DFT results

According to r2SCAN, the Ag-N pair (Ag on Cu's site and interstitial N) in Cu (space group Fm-3m) (108-site supercell, 3.06 Å apart, sharing 3 host neighbours, N beside 6 Cu) has a minimum N-Cu distance of 1.92 Å.